DFT results

HSE06 run on Y2O3 in Ia-3, Al migration by the interstitial mechanism, bixbyite, charge +3 finished: migration barrier for 3D percolation = 2.02 eV
HSE06 run on monoclinic zirconium(IV) oxide, In diffusing interstitially, 1+ charge state (remark: this method missed its lab check) finished: diffusion barrier in the (1 0 0) plane = 2.07 eV
r2SCAN run on Au in Fm-3m, Ga migration by the vacancy mechanism, fcc, on Au's site, paired with a vacancy of Au finished: migration barrier for 3D percolation = 0.31 eV, activation energy of the diffusion coefficient = 0.61 eV, vacancy formation energy E_f = 0.46 eV, binding energy of the solute-vacancy pair (positive when bound) = 0.16 eV
HSE06 on a learned potential's paths run on tetragonal lanthanum orthovanadate in #141, Va_La migration, ion charge: 3, path: the easiest finished: Em = 1.95 eV
HSE06 run on rutile tin(IV) oxide in #136, Cl diffusing interstitially, 1+ charge state finished: migration barrier Em in the [0 0 1] direction = 0.74 eV
r2SCAN run on Al2O3 in C2/m, C migration by the vacancy mechanism, θ-phase, on O's site, paired with a vacancy of O, charge 0 (remark: r2SCAN's barrier changed by +0.39 eV from the smaller supercell to the larger, so it may not be converged in the cell's size) finished: migration barrier Em in the [0 1 0] direction = 3.39 eV, upper bound on the migration barrier in the (1 0 0) plane = 3.86 eV, three-dimensional diffusion barrier (upper limit) = 4.94 eV
HSE06 run on 4H-carborundum in #186, vanadium diffusing interstitially, 2+ charge state, unpaired electrons: 3 finished: migration energy in the (0 0 1) plane = 3.28 eV
r2SCAN run on zinc-blende ZnTe in #216, Sb diffusing interstitially, 1+ charge state finished: migration barrier for 3D percolation = 0.66 eV